Relaxed structures from a DFT study of WF6 adsorbed on bare tetragonal W2N(001), of the β-Mo2N type

They can include metastable forms and reference structures, such as a clean host or a free molecule. Learned potentials proposed many of the starting structures, and made any amorphous part.

A slab (F6N32W65), relaxed in r2SCAN+rVV10 with the first 48 atoms held:
103
Lattice="12.1025 0 0 0 12.1025 0 0 0 27" pbc="T T F"
W 3.026 0 5
W 9.077 0 5
W 0 3.026 5
W 6.051 3.026 5
W 3.026 6.051 5
W 9.077 6.051 5
W 0 9.077 5
W 6.051 9.077 5
N 4.538 1.513 5.143
N 10.59 1.513 5.143
N 1.513 4.538 5.143
N 7.564 4.538 5.143
N 4.538 7.564 5.143
N 10.59 7.564 5.143
N 1.513 10.59 5.143
N 7.564 10.59 5.143
W 0 0 5.286
W 6.051 0 5.286
W 3.026 3.026 5.286
W 9.077 3.026 5.286
W 0 6.051 5.286
W 6.051 6.051 5.286
W 3.026 9.077 5.286
W 9.077 9.077 5.286
W 1.513 1.513 6.96
W 7.564 1.513 6.96
W 4.538 4.538 6.96
W 10.59 4.538 6.96
W 1.513 7.564 6.96
W 7.564 7.564 6.96
W 4.538 10.59 6.96
W 10.59 10.59 6.96
N 3.026 0 7.103
N 9.077 0 7.103
N 0 3.026 7.103
N 6.051 3.026 7.103
N 3.026 6.051 7.103
N 9.077 6.051 7.103
N 0 9.077 7.103
N 6.051 9.077 7.103
W 4.538 1.513 7.246
W 10.59 1.513 7.246
W 1.513 4.538 7.246
W 7.564 4.538 7.246
W 4.538 7.564 7.246
W 10.59 7.564 7.246
W 1.513 10.59 7.246
W 7.564 10.59 7.246
W 6.04 0.009 9.026
W 6.067 6.054 9.022
N 1.513 1.518 9.081
N 7.559 1.488 9.061
W 3.02 3.065 9.149
N 10.581 4.53 9.082
N 4.544 4.553 9.086
W 12.1 6.056 9.141
N 1.514 7.581 9.077
N 7.561 7.552 9.06
W 9.078 9.053 9.149
N 4.541 10.61 9.061
N 10.58 10.577 9.079
W 12.099 12.097 9.141
W 9.055 2.999 9.168
W 3.025 9.102 9.151
W 9.117 0.035 9.347
W 0.004 3.031 9.343
W 6.062 3.027 9.305
W 2.974 6.037 9.341
W 9.096 6.067 9.337
W 0.003 9.086 9.349
W 6.038 9.065 9.316
W 2.986 12.066 9.339
W 4.574 7.537 10.929
W 7.546 10.591 10.926
W 4.635 1.43 11.039
W 10.622 1.505 10.98
W 7.488 4.544 11.026
W 1.468 4.553 10.979
W 10.586 7.558 10.971
W 1.511 10.602 10.981
W 1.505 1.495 11.082
W 7.578 1.699 11.145
W 4.525 4.355 11.147
W 10.608 4.579 11.078
N 6.058 6.1 11.124
W 1.518 7.546 11.077
W 7.633 7.691 11.067
W 4.471 10.455 11.067
W 10.579 10.623 11.08
N 6.099 12.038 11.123
N 2.899 3.026 11.333
N 9.178 3.067 11.356
N 12.091 6.081 11.398
N 2.981 9.025 11.403
N 9.135 9.119 11.401
N 0.013 12.088 11.39
F 5.021 1.12 13.096
F 7.303 4.378 13.084
F 4.848 4.892 13.132
F 7.392 1.807 13.213
W 5.74 3.023 13.169
F 3.986 2.932 13.892
F 6.203 3.275 15.005

A slab (F6N32W65), relaxed in r2SCAN+rVV10 with the first 48 atoms held:
103
Lattice="12.1025 0 0 0 12.1025 0 0 0 27" pbc="T T F"
W 3.026 0 5
W 9.077 0 5
W 0 3.026 5
W 6.051 3.026 5
W 3.026 6.051 5
W 9.077 6.051 5
W 0 9.077 5
W 6.051 9.077 5
N 4.538 1.513 5.143
N 10.59 1.513 5.143
N 1.513 4.538 5.143
N 7.564 4.538 5.143
N 4.538 7.564 5.143
N 10.59 7.564 5.143
N 1.513 10.59 5.143
N 7.564 10.59 5.143
W 0 0 5.286
W 6.051 0 5.286
W 3.026 3.026 5.286
W 9.077 3.026 5.286
W 0 6.051 5.286
W 6.051 6.051 5.286
W 3.026 9.077 5.286
W 9.077 9.077 5.286
W 1.513 1.513 6.96
W 7.564 1.513 6.96
W 4.538 4.538 6.96
W 10.59 4.538 6.96
W 1.513 7.564 6.96
W 7.564 7.564 6.96
W 4.538 10.59 6.96
W 10.59 10.59 6.96
N 3.026 0 7.103
N 9.077 0 7.103
N 0 3.026 7.103
N 6.051 3.026 7.103
N 3.026 6.051 7.103
N 9.077 6.051 7.103
N 0 9.077 7.103
N 6.051 9.077 7.103
W 4.538 1.513 7.246
W 10.59 1.513 7.246
W 1.513 4.538 7.246
W 7.564 4.538 7.246
W 4.538 7.564 7.246
W 10.59 7.564 7.246
W 1.513 10.59 7.246
W 7.564 10.59 7.246
W 3.037 3.017 9.028
W 3.01 9.074 9.022
N 1.518 1.537 9.061
N 7.564 1.508 9.081
W 9.081 3.031 9.141
N 4.535 4.519 9.061
N 10.6 4.551 9.079
W -0.001 6.076 9.149
N 7.562 7.547 9.076
N 1.516 7.576 9.06
W 9.079 9.072 9.141
N 4.533 10.575 9.086
N 10.598 10.598 9.082
W 6.057 12.064 9.149
W 0.022 0.027 9.168
W 6.051 6.027 9.151
W 12.063 2.991 9.348
W 6.091 3.063 9.339
W 9.074 6.042 9.349
W 3.039 6.063 9.316
W 6.102 9.091 9.341
W 12.084 9.062 9.338
W 3.014 12.1 9.305
W 9.073 12.098 9.343
W 1.531 4.537 10.927
W 4.502 7.591 10.929
W 10.558 1.52 10.981
W 4.443 1.594 11.039
W 7.566 4.527 10.982
W 10.592 7.571 10.971
W 1.588 10.584 11.028
W 7.609 10.576 10.979
W 1.5 1.327 11.145
W 7.572 1.531 11.082
N 2.978 3.09 11.124
W 10.601 4.506 11.08
W 4.606 4.673 11.067
W 1.443 7.438 11.067
W 7.558 7.583 11.077
N 3.02 9.03 11.124
W 10.572 10.55 11.078
W 4.552 10.774 11.146
N 6.177 0.001 11.333
N 9.063 3.041 11.39
N 12.044 6.009 11.401
N 6.096 6.103 11.403
N 9.088 9.047 11.398
N 12.001 12.062 11.356
F 4.055 1.905 13.095
F 4.23 10.235 13.132
F 1.774 10.749 13.086
W 3.336 0.001 13.169
F 1.685 1.218 13.213
F 5.091 0.093 13.889
F 2.877 11.853 15.007

A slab (F6N32W65), relaxed in rev-vdW-DF2 with the first 48 atoms held:
103
Lattice="12.1522 0 0 0 12.1522 0 0 0 27.1107" pbc="T T F"
W 3.038 0 5.021
W 9.114 0 5.021
W 0 3.038 5.021
W 6.076 3.038 5.021
W 3.038 6.076 5.021
W 9.114 6.076 5.021
W 0 9.114 5.021
W 6.076 9.114 5.021
N 4.557 1.519 5.164
N 10.633 1.519 5.164
N 1.519 4.557 5.164
N 7.595 4.557 5.164
N 4.557 7.595 5.164
N 10.633 7.595 5.164
N 1.519 10.633 5.164
N 7.595 10.633 5.164
W 0 0 5.308
W 6.076 0 5.308
W 3.038 3.038 5.308
W 9.114 3.038 5.308
W 0 6.076 5.308
W 6.076 6.076 5.308
W 3.038 9.114 5.308
W 9.114 9.114 5.308
W 1.519 1.519 6.989
W 7.595 1.519 6.989
W 4.557 4.557 6.989
W 10.633 4.557 6.989
W 1.519 7.595 6.989
W 7.595 7.595 6.989
W 4.557 10.633 6.989
W 10.633 10.633 6.989
N 3.038 0 7.132
N 9.114 0 7.132
N 0 3.038 7.132
N 6.076 3.038 7.132
N 3.038 6.076 7.132
N 9.114 6.076 7.132
N 0 9.114 7.132
N 6.076 9.114 7.132
W 4.557 1.519 7.276
W 10.633 1.519 7.276
W 1.519 4.557 7.276
W 7.595 4.557 7.276
W 4.557 7.595 7.276
W 10.633 7.595 7.276
W 1.519 10.633 7.276
W 7.595 10.633 7.276
W 0.01 0.007 9.085
N 1.528 1.519 9.142
N 7.599 1.518 9.116
W 3.058 3.057 9.109
N 4.564 4.562 9.107
N 10.635 4.556 9.112
N 1.514 7.601 9.106
N 7.597 7.598 9.132
N 4.554 10.635 9.117
N 10.643 10.641 9.119
W 6.072 0.002 9.182
W 9.104 3.047 9.175
W 6.072 6.064 9.178
W 12.147 6.078 9.177
W 3.048 9.108 9.168
W 9.119 9.12 9.206
W 3.062 0.059 9.392
W 0.017 3.039 9.391
W 6.07 3.032 9.383
W 3.035 6.079 9.373
W 9.108 6.074 9.383
W 6.075 9.118 9.385
W 12.112 9.098 9.388
W 9.092 12.116 9.389
W 4.567 1.542 11.039
W 10.624 1.54 10.985
W 7.599 4.549 11.037
W 1.541 4.591 11.011
W 4.554 7.598 11.031
W 10.626 7.565 11.038
W 1.54 10.589 10.999
W 7.562 10.627 11.042
W 7.56 1.509 11.127
W 4.583 4.603 11.129
W 10.622 4.566 11.121
W 1.517 7.563 11.114
W 7.561 7.568 11.143
W 4.55 10.639 11.126
W 10.489 10.528 11.183
N 12.059 12.03 11.2
W 1.55 1.586 11.252
N 3.063 3.069 11.3
N 9.09 3.043 11.378
N 6.075 6.071 11.418
N 12.146 6.065 11.41
N 3.055 9.076 11.371
N 6.06 12.146 11.415
N 9.027 9.028 11.453
F 10.916 1.392 13.044
F 1.057 10.396 13.032
W 0.491 0.209 13.241
F 10.881 11.011 13.176
F 1.258 2.123 13.286
F 2.219 0.02 14.001
F 12.132 0.549 15.043

A slab (F6N32W65), relaxed in vdW-DF2 with the first 48 atoms held:
103
Lattice="12.4571 0 0 0 12.4571 0 0 0 27.7911" pbc="T T F"
W 3.115 0 5.146
W 9.343 0 5.146
W 0 3.115 5.146
W 6.228 3.115 5.146
W 3.115 6.228 5.146
W 9.343 6.228 5.146
W 0 9.343 5.146
W 6.228 9.343 5.146
N 4.671 1.557 5.294
N 10.9 1.557 5.294
N 1.557 4.671 5.294
N 7.786 4.671 5.294
N 4.671 7.786 5.294
N 10.9 7.786 5.294
N 1.557 10.9 5.294
N 7.786 10.9 5.294
W 0 0 5.441
W 6.228 0 5.441
W 3.115 3.115 5.441
W 9.343 3.115 5.441
W 0 6.228 5.441
W 6.228 6.228 5.441
W 3.115 9.343 5.441
W 9.343 9.343 5.441
W 1.557 1.557 7.164
W 7.786 1.557 7.164
W 4.671 4.671 7.164
W 10.9 4.671 7.164
W 1.557 7.786 7.164
W 7.786 7.786 7.164
W 4.671 10.9 7.164
W 10.9 10.9 7.164
N 3.115 0 7.311
N 9.343 0 7.311
N 0 3.115 7.311
N 6.228 3.115 7.311
N 3.115 6.228 7.311
N 9.343 6.228 7.311
N 0 9.343 7.311
N 6.228 9.343 7.311
W 4.671 1.557 7.458
W 10.9 1.557 7.458
W 1.557 4.671 7.458
W 7.786 4.671 7.458
W 4.671 7.786 7.458
W 10.9 7.786 7.458
W 1.557 10.9 7.458
W 7.786 10.9 7.458
W 0.01 0.007 9.278
W 3.134 3.138 9.283
N 10.906 4.676 9.349
N 1.564 7.806 9.345
W 6.226 0.003 9.409
N 1.568 1.556 9.396
N 7.801 1.569 9.356
W 9.326 3.127 9.381
N 4.668 4.666 9.353
W 6.221 6.207 9.409
W 12.452 6.23 9.405
N 7.785 7.786 9.379
W 3.133 9.331 9.373
W 9.344 9.344 9.435
N 4.678 10.904 9.355
N 10.918 10.915 9.377
W 3.159 0.09 9.674
W 0.033 3.129 9.679
W 6.213 3.101 9.671
W 3.098 6.221 9.657
W 9.339 6.229 9.67
W 12.369 9.287 9.677
W 6.234 9.355 9.672
W 9.286 12.383 9.68
W 10.879 1.593 11.237
W 1.597 10.843 11.243
W 4.655 1.613 11.342
W 7.822 4.632 11.32
W 1.613 4.683 11.311
W 4.637 7.819 11.309
W 10.878 7.766 11.346
W 7.698 1.506 11.423
W 10.921 4.696 11.414
W 4.749 4.772 11.436
W 1.503 7.707 11.409
W 7.723 7.738 11.446
W 4.669 10.946 11.418
W 7.763 10.88 11.35
N 3.145 3.155 11.537
W 10.722 10.769 11.492
N 12.362 12.325 11.463
W 1.584 1.606 11.57
N 9.315 3.107 11.628
N 3.118 9.296 11.618
N 6.24 6.236 11.74
N 12.438 6.201 11.727
N 6.199 12.437 11.731
N 9.228 9.225 11.763
F 11.19 1.425 13.333
F 1.073 10.675 13.314
F 11.132 11.271 13.497
W 0.502 0.219 13.579
F 1.329 2.167 13.638
F 2.237 12.441 14.398
F 12.409 0.63 15.391
